Calculations on an In atom (neighbours O at 2.08, 2.13, 2.18 and 2.24 Å; H at 1.80 Å; nearest metal Zn at 3.10 Å; 1.8 Å from the defect) at two interstitial H from a split H2 (charge 0; as one H on metal and a hydroxyl; the metals nearest to either H are In at 1.8 Å, Zn at 2.3 Å, In at 2.6 Å, In at 2.8 Å and In at 3.2 Å) in a-InZnO (In:Zn = 5:1) with r2SCAN ΔSCF (remark: not checked against measurements; a learned potential made the glass) yield a ΔEB(In 3d) with respect to the pristine-film In average of -0.43 eV.

Calculations on a free-standing (201) film of 8 cation layers cut from antipolar orthorhombic (Pbca) HfO2 (indexed on a 10.0 × 5.2 × 5.0 Å cell, with 3 H2O taken up on each face per 74 Å² cell) with PBEsol on r2SCAN+rVV10 geometries (remark: not checked against measurements; sensitive to the arrangement of H) yield an absolute electrostatic potential energy difference between the vacuum regions on either side of the slab of 0.37 eV.

With DFT (r2SCAN), we obtain for substitutional Fe on the Si site at the Si-core 30° Shockley partial in the basal plane of SiC in P6₃mc (4H polytype, Burgers vector 1/3⟨1-100⟩, line along ⟨11-20⟩, glide plane (0001), core structure: glide set, with its core atoms paired along the line, one defect per 12.3 Å of line) (remark: not checked against measurements) a +1/0 charge-state transition energy at the dislocation core, referenced to the bulk valence band edge of 0.79 eV, a 0/-1 charge-state transition energy at the dislocation core, referenced to the bulk valence band edge of 1.69 eV, a charge transition level ε(+1/0) in the bulk, relative to the VBM of 0.52 eV and a charge transition level ε(0/-1) in the bulk, relative to the VBM of 0.84 eV.

Calculations on an individual Ag atom on the (211) surface of W with DFT (PBEsol) yield a closest W separation at the energetically most favourable adsorption site of 2.69 angstrom, a perpendicular height over the clean surface's highest atom, in the most favorable site of 1.46 angstrom, a Bader charge q in the most favorable site of -0.29 e and a magnitude of the adatom's Hirshfeld magnetic moment (spin only) at the lowest-energy site of 0.00 Bohr magnetons.

Calculations on the surface reaction SiH₂I₂* → SiH₂I* + I* over CoSi(100) (Co/Si termination) at an acac coverage of 2.6 per nm² (1.56 nm² cell, acac: acetylacetonate) with RPBE//rev-vdW-DF2 (remark: not checked against measurements; it may split as it lands; the layer rearranges into a higher form than its reference, and a lower one may exist) yield an energy of reaction with all species adsorbed separately of -0.51 eV.

Calculations on a Ga atom (with a share of the trapped electrons; neighbours O at 1.86, 1.91 and 2.00 Å; nearest metal In at 2.85 Å; 3.43 Å from the defect) at an O vacancy holding one H (charge -1; as H on metal; the missing O was bonded to 2 In and 2 Ga; nearest metals Ga at 1.8 Å, In at 2.3 Å, In at 2.6 Å, Ga at 3.4 Å and Ga at 3.5 Å) in a-InGaO (In:Ga = 3:1) with LAK on r2SCAN geometries (remark: such values missed their lab check; a learned potential made the glass; the structure isn't a minimum in HSE06; it may ionize in a larger cell; metals trap two of the electrons, and in HSE06 such forms are almost never as stable as charge +1; includes a lasting rearrangement of the glass; the sign means little, as η is near 1) yield a nuclear quadrupole coupling constant C_Q of ⁷¹Ga of 16.3 MHz and a quadrupolar asymmetry parameter ηQ of 0.98.

Calculations on the recoil ejection of O from the surface of Ru(0001), with a quarter layer of O in hcp hollows (2×2) (T = 0 K, cell area A = 1.01 nm², outward recoil ⊥ surface, outermost O bound to 3 substrate Ru atoms) with DFT (r2SCAN) (remark: this method missed its lab check on differences between elements' cohesive energies) yield an unrelaxed binding energy of O (cost of removal as a neutral atom, all atoms fixed) of 5.98 eV.

With r2SCAN on HSE06 geometries, we obtain for Ag at a substitutional site (Ag_{Ge}) in Ge (at the experimental lattice constants, -2 charge state, spin-1/2, near-Cs symmetry) (remark: probably depends on the cell's size; sensitive to the k-mesh) an integrated spin density summed over all Ag sites of 0.13 electrons and an integrated spin density summed over all Ge sites of 0.87 electrons.

Calculations on the aqueous Si(OSiH₃)(OH)F-OSiH₃ + H₂PO₄⁻ reaction (Si–O cleavage, SiO₂ cluster model) (plus 3 explicit H2O, etchant conc. 1 M, proceeding associatively) with B3LYP-D4/C-PCM (remark: this method missed its lab check) yield a Gibbs free energy rise ΔG (25 °C, between the two barrier-defining points of ωB97M-V) of 42.2 kJ mol⁻¹.

Calculations on splitting of chemisorbed SiCl₂I₂ into adsorbed SiClI₂ and a chlorine adatom on Si-terminated Mo₅Si₃(110) with harmonic transition-state theory on optB88-vdW//rev-vdW-DF2 (remark: the same calculation in rev-vdW-DF2 missed its lab check on barriers; DFT didn't follow the whole path) yield a decadic logarithm of the forward rate coefficient in s⁻¹ at 200 °C of 12.4, a decadic logarithm of the forward rate coefficient in s⁻¹ at 300 °C of 12.4, a decadic logarithm of the forward rate coefficient in s⁻¹ at 400 °C of 12.4, a log10 of the reverse rate constant in s⁻¹ at 300 °C, per site at unit coverages of -2.2 and a log10 of the reactive sticking coefficient at 300 °C of 0.0.

Calculations on the S–vacancy complex (S_{N}–Vac_{Al}) in aluminum nitride (AlN) (spin-polarized, total moment 2 μB at charge state 0 and 1 μB at charge state -1, not the lowest-energy structure but a metastable one at charge state -1) with hybrid DFT (HSE06) yield a mass-weighted structural difference ΔQ = (Σ mi ΔR_i²)^½ between charge states 0 and -1 of 1.23 amu^½ Å and a largest shift in atomic position between the relaxed 0 and -1 charge states of 0.12 angstrom.

With DFT (LDA), we obtain for polar orthorhombic HfO₂ (space group 29) with cation-site Ca at 6.25% and compensating O vacancies on 3.12% of the O sublattice (uniform cation-plane-crossing switching path through Pbcm (oxygen crosses), (111) film, ε_biax = -2%, one quasirandom Hf₃₀Ca₂O₆₂ cell) (remark: the same calculation in r2SCAN+rVV10 missed its lab check; real films switch at far lower fields) an ideal coercive field from the steepest point of the switching energy profile, forward of 17.8 MV/cm and an Ec,int from the path's maximum slope, backward direction of 20.0 MV/cm.

Calculations on a Tc-on-Ge substitution (Tc_{Ge}) in rutile GeO₂ (charge +2, spin 1/2, about D2h symmetry, nucleus: O with 1 Tc at 1.88 Å and 2 Ge at 1.96 Å, 1.88 Å from the atom with the most spin, mean of 2 alike) with DD-PBE0 on HSE06 geometries yield an a_iso(¹⁷O) of 1.72 MHz, a ¹⁷O anisotropic hfi parameter (A∥ − a)/2 of 1.78 MHz, a ¹⁷O NQCC of 3.86 MHz and an atomic spin population (Voronoi partitioning) of -0.011 electrons.

Calculations on antipolar orthorhombic Pbca Hf₀.₅Zr₀.₅O₂ with a lutetium cation fraction of 6.25% and a compensating oxygen-vacancy concentration of 1.56% of O sites (coherent with the (001) plane of the polar phase at 0% biaxial strain, in its own most stable orientation, one SQS supercell (Hf₁₅Zr₁₅Lu₂O₆₃)) with HSE06 on r2SCAN+rVV10 geometries (remark: not checked against measurements) yield an energy of the highest filled state with respect to the polar Pca2_1 film's, with the anions as the alignment reference of -0.09 eV and a conduction-band-minimum shift from the polar Pca21 film's value, anion-aligned of 0.02 eV.

Calculations on an O vacancy near the interface of HfO2/SiO2 on Si(001) (model 2) (interface 3 (2nd SiO₂/HfO₂) + 1.1 Å into a-HfO₂, site bonded to 2 Hf plus 1 Si) with hybrid DFT (HSE06) (remark: one site in one model; includes a wider rearrangement of the stack; not converged with the cell's size; a lower structure may be missing; this method missed its lab check; includes rebonding) yield a mass-weighted atomic displacement on charge capture or emission, ΔQ (+2/0) of 28.0 amu^½ Å.

Calculations on one H2O molecule in a-SnO₂ with transition-state theory on r2SCAN on r2SCAN+rVV10 geometries (remark: not checked against measurements; a learned potential made the glass; may hold only below about 10^3 Pa; for the intact gas, which may also react with the glass; may be too low, as a cell with no path isn't counted; uncertain by an order of magnitude or more; a real film may be far more permeable; in some cells the barrier is only a lower bound for its path) yield a base-10 log of the permeability in mol/(m s Pa) at 25 °C in the dilute-gas limit, median over one simulation cell of -64.6.